DFT results

Within PBEsol at r2SCAN's lattice, C on Al's site next to a vacancy of Al in alpha-Al2O3 (R-3c) (charge +2, C1 but nearly C3 symmetry, local vibrational mode: the 2nd highest of 3) (remark: its lab check passed, but had no case like this; the ground state's spin is unsure) is found to have a harmonic wavenumber of 1463 cm-1.
The reaction Nb-O + H2S → Nb-SH + H-O of one molecule with one Nb-O bond in Nb2O5 in non-crystalline form (a single typical 1.94 Å bond between the attacked Nb (bound to 7 O) and the leaving O (bound to 2 Nb, bond angle 166°)) was studied in r2SCAN+rVV10 (remark: this method missed its lab check on reaction energies; a learned potential made the glass; other bonds change too; the search is unsure in glasses with a metal; the attacked bond doesn't fully break), where its reaction energy (from the free gas and the empty glass, negative if favourable) equals 0.24 eV.
Within r2SCAN+rVV10, the reaction Si-O + NH3 → Si-NH2 + H-O of one molecule with one Si-O bond in amorphous HfSiO4 (at one 1.6 Å bond picked for a low transition state, with the attacked Si bonded to 4 O, and the leaving O to 2 Si at an angle of 130° to the bond, at the transition state) (remark: a learned potential made the glass; the attacked bond doesn't fully break) is found to have an imaginary wavenumber with the rest of the glass held still of 624 cm-1, a distance from the attacked Si to the leaving O of 1.85 Å, a distance from the attacked Si to the molecule's N of 1.80 Å, a distance from the molecule's N to the transferred H of 1.42 Å and a distance from the leaving O to the transferred H of 1.12 Å.
An O atom (bonded to 2 Al at 1.66 to 1.70 Å with an angle of 145°; 4.0 Å into the amorphous Al2O3 from the electrode's outer plane) in a stack of amorphous Al2O3 between Pt(111) electrodes was studied in LAK ΔSCF on r2SCAN geometries (remark: atoms' shifts narrowly missed their lab check; one small model of the interface; the shift's zero is unsure by a few tenths of an eV), where its core-level O 1s binding-energy shift (relative to the mean line 3 to 5.5 Å from the metal in the amorphous Al2O3) equals -0.86 eV.
Within PBEsol ΔSCF on r2SCAN+rVV10 geometries, a surface F atom (bonded to Hf; accepting an H bond from O; 1.6 Å below the adsorbate-free surface's top heavy atom) beside intact adsorbed MeOH on amorphous HfO2 surface with F at an areal density of 6.7 atoms/nm² (surface coverage 0.84 nm⁻²) (remark: its lab check passed, but had no case like this; one small patch, and a learned potential made the glass; the surface is metastable, as it has a lower form; a bond of the surface opens) is found to have a core-level F 1s binding energy (from the vacuum level of the adsorbate-free surface, calibrated to one measured line) of 690.88 eV.
the step Ru(p-cymene)(C6H8)* → Ru(cyclo-C(CH(CH3)2)CHCHC(CH2)CHCH)(C6H8)* + H* on Ru(0001) + 5.7 CO/nm² (1.59 nm² cell, chd: 1,3-cyclohexadiene, cymene: p-cymene) was studied in RPBE//rev-vdW-DF2 (remark: any barrier to entering the layer is left out), where its energy of the transition state relative to the gas-phase reactant equals 2.61 eV.
the aqueous cleavage of the Hf-O bond of Hf(OH)3-OTi(OH)3 (a cluster model of doped or mixed HfO2) by F⁻ (3 additional explicit waters, etchant concentration 1 mol/L, via initial coordination of the entering group to the metal) was studied in ωB97M-V/SMD//B3LYP-D4 (remark: this method missed its lab check; includes the metal's uptake of water; the metal may hold too few waters; forms with a further bridge, which can be much lower, were left out), where its Gibbs energy of the first transition state relative to the separated reactants (Hf-F forms, 25 °C) equals -17.4 kJ/mol, its Gibbs energy of the intermediate relative to the separated reactants (with the bond whole and a new group other than water on the metal, 25 °C) equals -76.6 kJ/mol, its Gibbs energy of the second transition state relative to the separated reactants (Hf-O breaks, 25 °C) equals -16.0 kJ/mol and its Gibbs energy of the product complex relative to the separated reactants (25 °C) equals -48.6 kJ/mol.
Within rev-vdW-DF2, Mo(N(CH3)2)4 adsorbed on Si-terminated tetragonal MoSi2(112) (remark: some starts fell apart, so it may be short-lived) is found to have a shortest bond from adsorbate Mo to surface Mo of 2.81 Å, a shortest bond from adsorbate Mo to surface Si of 2.87 Å and a longest Mo-N bond length within the adsorbate of 2.37 Å.